YMo2N3 (P21/c); DFT (r2SCAN); net magnetic moment μ 0.00 μ_B/atom
CuOs2O6 (P42/mnm); r2SCAN+U; net magnetic moment μ 0.00 μ_B/atom